Relaxed structures from a DFT study of randomly placed Mo atoms on Ni sites in NiSi (Pnma); 12.0 per 100 lattice sites, or 24% of the Ni sites

They can include metastable forms, forms that only their symmetry keeps from distorting, and reference structures, such as a clean host or a free molecule. Many lattices were held, and may come from another functional. Learned potentials proposed many of the starting structures, and made any amorphous part.

A periodic cell (23 Mo, 73 Ni and 96 Si atoms), relaxed in PBEsol with the lattice free:
192
Lattice="0.0472 6.1565 -12.0376 -10.952 -6.1176 -5.9534 -10.9919 6.1106 6.0344" pbc="T T T"
Ni -10.918 -0.557 -16.102
Si -12.683 0.745 -15.16
Si -9.104 2.43 -14.638
Si -14.743 2.317 -14.525
Ni -16.43 3.926 -13.954
Ni -10.777 0.907 -13.888
Ni -5.409 3.698 -13.918
Ni -10.849 3.848 -13.855
Ni -8.12 0.883 -13.186
Ni -8.088 3.861 -13.163
Ni -13.673 0.72 -13.091
Ni -13.655 4.024 -13.144
Si -11.869 -0.627 -12.466
Si -11.893 2.348 -12.496
Si -6.418 5.335 -12.498
Si -17.55 5.367 -12.447
Si -6.456 2.335 -12.322
Si -11.853 5.301 -12.341
Si -15.468 3.884 -11.814
Si -9.92 -2.29 -11.658
Si -9.833 0.833 -11.694
Si -15.464 0.708 -11.62
Si -9.841 3.848 -11.635
Si -4.439 3.833 -11.579
Ni -8.224 -0.799 -10.891
Mo -13.715 2.362 -10.927
Ni -13.716 -0.689 -10.802
Ni -8.256 2.372 -10.786
Ni -19.232 5.301 -10.789
Ni -13.662 5.299 -10.804
Ni -8.264 5.436 -10.838
Ni -2.703 5.555 -10.834
Ni -10.898 2.289 -10.216
Mo -16.551 2.41 -10.17
Mo -5.535 5.469 -10.155
Mo -11.064 -3.76 -10.091
Mo -11 -0.656 -10.113
Ni -10.919 5.258 -10.103
Mo -5.531 2.374 -9.974
Mo -16.528 5.305 -10.049
Si -1.649 3.901 -9.547
Si -7.222 0.732 -9.4
Si -12.568 6.843 -9.365
Si -18.321 6.95 -9.413
Si -12.817 0.865 -9.261
Si -7.289 3.983 -9.269
Si -12.779 -2.128 -9.167
Si -12.566 3.799 -9.244
Si -7.269 6.919 -9.231
Si -18.293 3.932 -9.077
Si -9.042 -0.857 -8.737
Si -14.597 8.391 -8.655
Si -9.173 2.365 -8.567
Si -14.515 5.28 -8.6
Si -3.623 5.358 -8.639
Si -9.239 8.455 -8.617
Si -14.776 -0.71 -8.481
Si -14.665 2.389 -8.528
Si -20.227 5.398 -8.459
Si -9.307 5.368 -8.519
Si -3.651 2.375 -8.45
Ni -5.385 0.658 -7.886
Mo -16.381 6.818 -7.92
Ni -10.871 -2.127 -7.799
Mo -10.837 0.68 -7.847
Ni -16.378 0.86 -7.797
Ni -5.384 4.082 -7.825
Ni -5.397 6.786 -7.849
Ni -10.887 6.97 -7.831
Ni -10.85 9.983 -7.759
Ni -10.849 3.738 -7.651
Ni -16.364 3.915 -7.675
Ni -8.138 0.671 -7.206
Ni -2.578 3.95 -7.175
Mo -8.061 -2.246 -7.053
Ni -13.676 0.869 -7.056
Ni -8.29 3.923 -7.081
Ni -13.627 6.867 -7.103
Ni -8.238 6.898 -7.129
Ni -8.266 9.947 -7.142
Ni -13.754 -2.245 -7.049
Ni -19.188 3.798 -7.007
Mo -13.599 10.009 -7.039
Mo -13.552 3.86 -6.87
Si -6.391 2.367 -6.678
Si -11.889 -3.805 -6.597
Si -6.439 8.414 -6.63
Si -6.541 5.382 -6.359
Si -12.06 -0.794 -6.28
Si -6.37 -0.677 -6.32
Si -17.435 2.346 -6.319
Si -17.482 5.378 -6.278
Si -11.859 5.491 -6.303
Si -11.956 8.383 -6.334
Si -11.861 11.599 -6.317
Si -11.885 2.2 -6.199
Si -4.455 0.733 -5.731
Si -4.419 3.962 -5.699
Si -9.86 -5.342 -5.64
Si -15.552 -2.315 -5.582
Si -9.949 -2.245 -5.578
Si -15.446 0.76 -5.587
Si -15.455 6.911 -5.564
Si -9.961 6.922 -5.619
Si -9.983 0.543 -5.481
Si -10.022 10.021 -5.511
Si -15.487 3.865 -5.41
Si -9.962 3.918 -5.354
Mo -8.173 2.222 -4.955
Mo -13.665 -3.86 -4.857
Mo -2.666 2.291 -4.858
Mo -8.165 8.48 -4.872
Ni -8.256 -3.786 -4.812
Ni -13.827 -0.849 -4.833
Ni -8.162 -0.721 -4.784
Ni -19.193 2.235 -4.789
Ni -13.771 2.172 -4.817
Ni -13.739 5.534 -4.79
Ni -8.227 5.474 -4.81
Ni -13.685 8.347 -4.718
Ni -16.491 -0.725 -4.168
Mo -5.565 2.316 -4.208
Mo -11.118 -3.81 -4.131
Ni -5.477 -0.643 -4.145
Ni -16.522 2.217 -4.106
Ni -10.948 2.157 -4.101
Ni -5.516 5.346 -4.122
Ni -16.504 5.428 -4.059
Ni -10.976 5.554 -4.124
Ni -11.019 8.35 -4.119
Ni -11.072 -0.914 -4.031
Si -12.744 3.832 -3.596
Si -7.076 -2.314 -3.467
Si -12.699 0.721 -3.412
Si -18.104 3.778 -3.372
Si -18.157 0.773 -3.269
Si -7.288 3.935 -3.329
Si -12.729 6.885 -3.281
Si -12.809 -2.207 -3.194
Si -1.76 0.64 -3.25
Si -7.259 0.657 -3.243
Si -7.22 6.853 -3.239
Si -14.804 -0.77 -2.657
Si -14.748 2.262 -2.682
Si -9.243 -0.837 -2.607
Si -3.814 -0.83 -2.623
Si -9.152 2.181 -2.566
Si -14.679 5.351 -2.606
Si -9.162 5.496 -2.559
Si -9.284 8.432 -2.572
Si -20.175 2.307 -2.524
Si -3.69 2.28 -2.532
Mo -10.904 3.864 -2
Ni -5.425 0.772 -1.925
Ni -5.48 3.831 -1.868
Ni -10.961 6.783 -1.866
Ni -10.965 10.006 -1.949
Ni -16.431 0.74 -1.825
Ni -10.935 0.751 -1.816
Ni -16.338 3.856 -1.81
Ni -13.716 3.731 -1.258
Ni -8.217 3.854 -1.208
Ni -8.235 0.565 -1.12
Ni -2.7 0.628 -1.133
Mo -13.653 0.742 -1.071
Ni -19.094 0.889 -1.068
Ni -13.653 6.862 -1.112
Ni -8.172 7.031 -1.122
Si -6.539 2.258 -0.56
Si -11.899 8.432 -0.559
Si -6.472 5.382 -0.488
Si -11.823 2.355 -0.382
Si -12.054 5.31 -0.378
Si -17.365 2.291 -0.325
Si -4.526 0.724 0.216
Si -10.014 6.934 0.278
Si -15.581 0.594 0.351
Si -10.009 0.637 0.431
Si -10.032 3.879 0.398
Si -15.427 3.848 0.466
Mo -13.705 2.186 1.078
Mo -8.295 2.239 1.109
Mo -8.29 5.422 1.111
Ni -13.719 5.348 1.17
Ni -16.472 2.149 1.819
Ni -5.523 2.193 1.805
Ni -11.023 2.254 1.864
Ni -11.032 5.464 1.872
Si -7.233 3.814 2.629
Si -12.633 3.85 2.684
Si -9.21 5.352 3.452
Ni -10.879 6.788 4.139

A periodic cell (23 Mo, 73 Ni and 96 Si atoms), relaxed in PBEsol with the lattice free:
192
Lattice="-0.0127 -0.0046 -11.9693 -10.9722 -9.1997 -0.015 -10.9808 9.2052 -0.0078" pbc="T T T"
Si -4.543 -2.25 -11.66
Si -4.602 0.728 -11.653
Si -4.552 3.732 -11.674
Si -9.947 3.815 -11.672
Si -9.955 6.991 -11.706
Si -9.908 -2.284 -11.637
Si -15.502 -2.221 -11.573
Si -20.922 0.73 -11.556
Si -15.468 3.886 -11.633
Si -9.866 -5.408 -11.519
Si -9.992 0.825 -11.537
Si -15.512 0.789 -11.322
Mo -13.756 -3.852 -11.155
Ni -13.619 -0.907 -10.918
Ni -8.318 -0.71 -10.862
Ni -8.32 2.222 -10.85
Ni -2.822 2.274 -10.857
Ni -13.745 2.387 -10.888
Ni -13.803 5.411 -10.91
Ni -8.28 5.472 -10.918
Ni -8.293 -3.761 -10.8
Ni -19.223 -0.775 -10.828
Ni -2.922 -0.717 -10.838
Ni -19.24 2.225 -10.821
Ni -10.894 -3.8 -10.257
Ni -16.56 -3.932 -10.209
Ni -10.952 -0.821 -10.159
Ni -11.066 2.441 -10.156
Mo -11.129 5.462 -10.226
Ni -10.909 -6.969 -10.091
Ni -16.571 -0.831 -10.072
Ni -5.611 -0.729 -10.147
Ni -16.514 2.46 -10.077
Ni -11.008 8.363 -10.132
Mo -5.608 -3.744 -10.025
Mo -5.607 2.243 -10.006
Si -12.721 -5.386 -9.5
Si -1.678 0.736 -9.461
Si -12.688 0.751 -9.529
Si -7.394 3.871 -9.497
Si -7.275 -5.428 -9.374
Si -12.591 -2.405 -9.44
Si -18.155 -2.346 -9.388
Si -18.211 0.755 -9.428
Si -12.815 3.889 -9.366
Si -12.993 6.986 -9.43
Si -7.31 -2.142 -9.333
Si -7.354 0.724 -9.289
Si -14.631 -0.945 -8.864
Si -14.676 -3.773 -8.822
Si -14.679 2.404 -8.741
Si -9.218 5.331 -8.722
Si -9.175 -3.727 -8.616
Si -20.163 -0.838 -8.65
Si -3.825 -0.674 -8.592
Si -3.602 2.212 -8.647
Si -9.396 2.336 -8.611
Si -9.162 -6.996 -8.548
Si -9.293 -0.736 -8.548
Si -14.868 5.382 -8.451
Mo -10.872 -5.351 -7.953
Mo -11.044 6.871 -7.966
Ni -10.913 -8.539 -7.901
Ni -16.382 -2.272 -7.879
Mo -16.322 0.691 -7.861
Ni -10.973 0.707 -7.888
Ni -10.853 -2.343 -7.784
Ni -5.541 -2.088 -7.814
Ni -5.478 0.796 -7.755
Ni -16.519 3.675 -7.751
Mo -5.452 3.769 -7.84
Ni -10.98 3.956 -7.808
Ni -8.129 -5.334 -7.162
Ni -2.807 -2.294 -7.151
Ni -19.158 0.653 -7.174
Mo -13.781 0.653 -7.169
Ni -8.249 6.806 -7.172
Mo -13.71 -5.278 -7.089
Mo -13.574 -2.353 -7.096
Ni -8.237 -2.247 -7.099
Ni -2.706 0.802 -7.106
Ni -8.303 0.877 -7.115
Mo -8.188 3.896 -7.058
Mo -13.686 3.859 -7.012
Si -6.485 -3.802 -6.479
Si -11.886 -7.024 -6.397
Si -17.547 -0.856 -6.351
Si -6.583 -0.665 -6.375
Si -1.135 -0.737 -6.371
Si -11.93 2.235 -6.446
Si -17.393 -3.689 -6.335
Si -11.83 -0.791 -6.305
Si -17.537 2.228 -6.31
Si -11.757 -3.854 -6.231
Si -6.512 2.2 -6.226
Si -12.05 5.476 -6.191
Si -4.604 -2.266 -5.674
Si -20.852 0.675 -5.666
Si -10.118 7.017 -5.678
Si -9.879 -5.417 -5.646
Si -15.517 -2.149 -5.61
Si -9.943 0.811 -5.578
Si -4.443 0.786 -5.59
Si -10.191 3.776 -5.596
Si -9.9 -2.292 -5.471
Si -15.524 0.687 -5.409
Si -15.533 3.775 -5.431
Si -4.658 3.763 -5.386
Ni -13.695 -6.766 -4.875
Ni -8.229 -3.806 -4.893
Ni -19.264 -0.941 -4.859
Ni -2.948 -0.857 -4.943
Ni -13.685 2.107 -4.915
Mo -13.776 -3.819 -4.793
Ni -13.646 -0.891 -4.839
Ni -8.248 -0.753 -4.819
Ni -19.246 2.276 -4.807
Ni -8.354 2.372 -4.792
Mo -8.412 5.394 -4.829
Ni -13.868 5.547 -4.745
Ni -5.513 -3.723 -4.201
Ni -16.49 -3.647 -4.164
Ni -5.613 -0.719 -4.166
Ni -11.046 8.476 -4.168
Ni -10.926 -3.972 -4.073
Ni -16.571 -0.852 -4.057
Ni -10.867 -0.676 -4.102
Ni -5.574 2.089 -4.107
Ni -16.644 2.195 -4.143
Ni -11.014 2.237 -4.13
Mo -10.957 -7.031 -4.041
Mo -11.058 5.449 -3.915
Si -1.937 0.671 -3.587
Si -12.796 3.753 -3.587
Si -7.231 -5.309 -3.511
Si -7.229 -2.308 -3.434
Si -18.255 0.652 -3.447
Si -12.677 0.695 -3.406
Si -7.303 0.803 -3.37
Si -7.265 3.827 -3.402
Si -12.835 7.094 -3.366
Si -18.199 -2.322 -3.254
Si -12.515 -2.262 -3.327
Si -12.628 -5.399 -3.236
Si -14.667 2.296 -2.874
Si -14.654 -0.917 -2.775
Si -20.184 -0.832 -2.669
Si -3.736 2.215 -2.745
Si -9.216 -3.874 -2.598
Si -3.943 -0.766 -2.641
Si -9.187 -0.704 -2.558
Si -9.293 2.334 -2.595
Si -14.715 5.476 -2.565
Si -9.021 -6.887 -2.508
Si -9.193 5.389 -2.36
Si -14.528 -3.703 -2.327
Mo -16.402 3.807 -1.972
Mo -5.37 3.889 -2.023
Mo -10.982 -8.437 -1.921
Ni -5.546 -2.374 -1.905
Ni -10.773 -2.246 -1.894
Ni -5.531 0.852 -1.873
Ni -11.038 3.753 -1.899
Ni -11.007 7.131 -1.87
Ni -10.797 -5.506 -1.772
Ni -16.417 -2.273 -1.81
Mo -16.326 0.71 -1.812
Ni -10.928 0.818 -1.838
Ni -13.662 3.738 -1.284
Ni -13.613 -5.636 -1.18
Ni -8.183 -2.329 -1.195
Ni -2.753 -2.116 -1.155
Ni -19.166 0.66 -1.163
Mo -2.65 0.726 -1.163
Ni -8.166 -5.291 -1.128
Ni -19.129 -2.184 -1.092
Ni -13.55 -2.044 -1.148
Mo -13.778 0.759 -1.109
Ni -8.233 0.84 -1.143
Ni -8.187 3.757 -1.122
Si -11.816 -3.845 -0.583
Si -12.092 5.431 -0.627
Si -6.572 -0.759 -0.486
Si -6.484 -3.828 -0.365
Si -11.819 -0.749 -0.409
Si -6.503 2.334 -0.388
Si -11.959 2.352 -0.391
Si -6.526 5.381 -0.432
Si -17.446 -0.795 -0.274
Si -17.496 2.32 -0.33
Si -11.886 -6.871 -0.203
Si -1.012 -0.83 -0.193

A periodic cell (23 Mo, 73 Ni and 96 Si atoms), relaxed in PBEsol with the lattice free:
192
Lattice="5.4042 0.0374 -11.8829 10.9233 6.218 5.9712 5.4341 -12.4426 0.0584" pbc="T T T"
Ni 7.911 -6.653 -10.709
Ni 7.972 -3.77 -10.668
Mo 8.044 -0.839 -10.739
Mo 10.754 -10.071 -9.992
Mo 5.425 -0.725 -9.958
Mo 10.568 -7.07 -9.947
Ni 10.962 -3.973 -9.912
Si 8.672 -8.565 -9.685
Si 14.58 -8.528 -9.343
Si 9.065 -5.235 -9.266
Si 9.263 -2.381 -9.264
Si 9.201 0.835 -9.303
Si 12.737 -10.015 -8.457
Si 12.501 -7.079 -8.45
Si 7.035 -6.878 -8.503
Si 7.161 -3.784 -8.483
Si 12.486 -0.691 -8.488
Si 12.683 -3.941 -8.326
Si 7.331 -0.766 -8.308
Mo 10.883 -11.536 -7.768
Mo 16.358 -8.41 -7.753
Ni 10.881 -5.378 -7.773
Ni 10.978 -2.379 -7.814
Ni 10.926 0.935 -7.845
Ni 5.52 -2.311 -7.706
Ni 16.382 -5.515 -7.613
Ni 10.988 -8.726 -7.543
Mo 8.296 -8.598 -7.215
Ni 13.666 3.973 -7.165
Ni 8.233 -5.466 -7.093
Ni 13.621 -2.162 -7.103
Ni 13.61 0.785 -7.105
Ni 13.648 -5.622 -6.989
Ni 8.284 -2.375 -7.003
Ni 8.212 0.925 -6.999
Mo 13.74 -8.488 -6.867
Si 9.888 -0.726 -6.454
Si 9.923 -3.88 -6.368
Si 4.49 -0.829 -6.361
Si 15.213 2.361 -6.414
Si 9.975 -6.973 -6.336
Si 15.236 -3.952 -6.272
Si 15.305 5.484 -6.343
Si 15.296 -0.678 -6.214
Si 9.966 2.267 -6.241
Si 9.917 -10.105 -6.005
Si 15.396 -6.897 -6.023
Si 6.515 -5.383 -5.615
Si 11.867 -5.45 -5.608
Si 11.986 -2.292 -5.592
Si 11.921 0.842 -5.605
Si 17.144 3.827 -5.623
Si 6.55 -8.479 -5.549
Si 6.517 -2.369 -5.51
Si 6.435 0.819 -5.453
Si 17.212 0.961 -5.527
Si 11.933 3.881 -5.524
Si 17.317 -5.585 -5.432
Si 11.861 -8.501 -5.293
Si 17.132 -2.314 -5.278
Ni 8.203 -6.905 -4.798
Ni 18.876 -4.147 -4.796
Ni 8.16 -3.941 -4.847
Ni 8.069 -0.704 -4.823
Ni 13.596 -0.625 -4.79
Ni 13.604 2.377 -4.771
Ni 8.126 -10.198 -4.677
Ni 19.005 -7.073 -4.673
Ni 13.519 -6.888 -4.652
Ni 13.599 -4.015 -4.738
Ni 8.091 2.302 -4.674
Mo 5.341 -6.889 -4.07
Ni 5.46 -3.94 -4.114
Mo 10.855 -3.811 -4.053
Ni 5.459 -0.838 -4.1
Mo 10.802 -0.763 -4.084
Ni 10.84 -6.841 -4.03
Ni 16.185 -3.976 -4.015
Ni 16.236 -0.599 -4.02
Mo 10.816 2.287 -3.953
Ni 16.222 2.48 -4.039
Ni 10.879 -10.083 -3.898
Ni 16.385 -7.109 -3.876
Si 9.196 -8.494 -3.37
Si 3.761 -2.372 -3.424
Si 8.955 -2.289 -3.429
Si 14.624 -2.281 -3.413
Si 3.769 0.713 -3.364
Si 14.519 -8.48 -3.296
Si 14.659 -5.522 -3.25
Si 9.149 -5.439 -3.278
Si 14.64 0.927 -3.328
Si 19.811 -5.492 -3.243
Si 9.015 0.722 -3.234
Si 14.552 3.87 -3.231
Si 7.193 -3.896 -2.651
Si 1.782 -1.002 -2.703
Si 17.906 -3.957 -2.586
Si 12.775 -3.938 -2.555
Si 12.745 -0.603 -2.619
Si 7.174 -6.937 -2.521
Si 7.054 -0.83 -2.487
Si 7.165 2.347 -2.484
Si 7.337 -10.005 -2.42
Si 12.567 -6.89 -2.444
Si 12.594 2.286 -2.408
Si 18.04 -7.042 -2.206
Ni 5.527 -8.636 -1.869
Mo 10.954 -2.294 -1.884
Ni 16.424 0.996 -1.861
Ni 10.955 -8.513 -1.795
Ni 5.482 -5.213 -1.786
Ni 5.52 -2.491 -1.771
Ni 16.354 -2.355 -1.85
Ni 5.486 0.812 -1.85
Ni 10.811 3.947 -1.782
Ni 16.323 -5.471 -1.7
Ni 10.988 -5.305 -1.718
Ni 10.841 0.595 -1.745
Ni 2.869 0.564 -1.207
Ni 13.577 -8.526 -1.069
Ni 8.268 -8.327 -1.105
Ni 19.053 -5.237 -1.056
Mo 2.819 -2.457 -1.072
Ni 8.143 -2.39 -1.141
Ni 8.089 0.744 -1.088
Ni 13.732 0.797 -1.1
Ni 13.668 3.724 -1.071
Mo 8.247 -5.362 -0.991
Ni 13.684 -5.334 -1.002
Mo 13.661 -2.208 -0.995
Si 9.883 -10.063 -0.482
Si 4.493 -6.794 -0.522
Si 15.582 -0.646 -0.525
Si 9.837 2.277 -0.515
Si 15.282 -6.998 -0.353
Si 4.605 -0.817 -0.437
Si 9.991 -6.957 -0.307
Si 15.401 -3.84 -0.279
Si 9.772 -0.781 -0.274
Si 15.393 2.361 -0.301
Si 9.901 -3.784 -0.171
Si 4.522 -3.916 -0.126
Si 6.341 -11.751 0.182
Si 6.374 -8.467 0.25
Si 11.797 3.765 0.33
Si 6.374 0.807 0.384
Si 11.811 0.798 0.368
Si 11.884 -8.513 0.487
Si 6.444 -5.532 0.543
Si 11.958 -5.372 0.466
Si 6.534 -2.43 0.531
Si 17.22 -5.309 0.581
Si 11.74 -2.307 0.554
Mo 13.526 5.444 1
Mo 8.04 -10.157 1.056
Ni 13.594 -7.017 1.125
Ni 8.015 -0.677 1.144
Mo 13.689 -0.71 1.137
Ni 8.137 2.267 1.1
Ni 13.524 2.318 1.125
Ni 8.093 -7.151 1.178
Ni 13.553 -3.737 1.268
Ni 8.129 -3.918 1.366
Ni 16.226 -7.152 1.76
Ni 5.449 -0.768 1.806
Ni 5.454 2.342 1.761
Ni 10.784 2.296 1.813
Ni 10.934 -6.879 1.879
Ni 16.336 -3.602 1.859
Ni 10.868 -0.696 1.917
Mo 10.773 -3.927 2.14
Si 14.615 -5.409 2.397
Si 9.168 3.858 2.483
Si 9.038 -2.167 2.564
Si 9.154 0.774 2.579
Si 9.096 -5.667 2.685
Si 14.596 1.02 2.75
Si 14.566 -2.322 2.838
Si 12.724 -6.912 3.322
Si 7.218 2.328 3.334
Si 12.46 2.277 3.359
Si 12.805 -3.964 3.536
Si 12.697 -0.687 3.484
Mo 16.509 -5.495 3.819
Ni 10.861 0.679 4.136
Ni 10.854 3.924 4.063
Mo 10.952 -2.36 4.181
Ni 13.693 -5.538 4.854
Ni 13.651 0.927 4.921
Mo 13.722 -2.3 5.214
Si 15.399 -4.069 5.48
